[r2SCAN+rVV10] potassium cerium palladium sulfide K₂CePd₃S₆ [Fmmm]: electric field gradient (EFG) Vzz at cerium nuclei = -7.27 ×10²¹ V/m², quadrupole asymmetry parameter for cerium = 0.21
[r2SCAN] MnNi6Al [P4/mmm]: electric field gradient (EFG) Vzz at manganese nuclei = -0.32 ×10²¹ V/m², quadrupole asymmetry parameter for manganese = 0.00, abs(CQ) for Mn = 2.53 MHz, highest NQR transition frequency for Mn = 0.760 MHz, electric field gradient (EFG) Vzz at aluminum nuclei = -0.11 ×10²¹ V/m², quadrupole asymmetry parameter for aluminum = 0.00
[r2SCAN] ordered Ba₀.₅Ca₀.₅CrO₄ [P3̄m1]: electric field gradient (EFG) Vzz at barium nuclei = -17.2 ×10²¹ V/m², quadrupole asymmetry parameter for barium = 0.00, abs(CQ) for Ba = 97.9 MHz, highest NQR transition frequency for Ba = 49.0 MHz, electric field gradient (EFG) Vzz at calcium nuclei = -3.42 ×10²¹ V/m², quadrupole asymmetry parameter for calcium = 0.00
[r2SCAN] AgZn₄ intermetallic [Immm]: electric field gradient (EFG) Vzz at silver nuclei = 2.35 ×10²¹ V/m², quadrupole asymmetry parameter for silver = 0.41